According to HSE06, Ga2O5Si [C2/m, No. 12] has a heat of formation of -2.2 eV/atom. According to DD-RSH-CAM with spin-orbit coupling, chalcopyrite GaInP2 has a calculated E_g^dir − E_g (DD-RSH-CAM) of 0.00 eV. According to rev-vdW-DF2, RhBi3 [Pnma] has a heat of formation of -0.1 eV/atom. According to r2SCAN, the Ga4Mg3Pt17(103) surface [P422, No. 89] has a CO adsorption energy using the regularized-restored SCAN (r²SCAN) functional of -2.12 eV. According to the study of a defect (r2SCAN, against HSE06's band edges), a Cu-site vacancy in AlBeCuHgTe4 [I-4, No. 82] has a defect formation energy E_f (E_F at midgap, most favorable chemical potentials) of -0.35 eV. At the r2SCAN level, Ti8O15 [C2/m] shows a magnetic moment per atom of 0.0 μB per atom. At the HSE06 level, AlHoO6Te [P312, No. 149] (remark: 4f levels left out) shows a calculated direct gap E_g^dir of 5.74 eV and a calculated E_g^SOC of 5.49 eV. At the r2SCAN level, LuN3O2P2 [P21/c, No. 14] shows a calculated VBM–CBM gap of 4.4 eV.